Simulation summary

According to rev-vdW-DF2//r2SCAN+rVV10, the reaction Si-H* + SiPh(OMe)3 → Si-SiPh(OMe)2* + MeOH (ligand exchange on a hydrogen-ended surface) on Si(100)-(2×1), with one H on each dimer atom (1.18 nm² cell) (remark: not checked against measurements) has a binding energy before reaction (negative if bound) of -0.53 eV, an energy of reaction between isolated reactants and isolated products of 0.48 eV, a reaction energy to the adsorbed product state, referenced to the separated reactants, before desorption of 0.18 eV and a product desorption energy of 0.30 eV.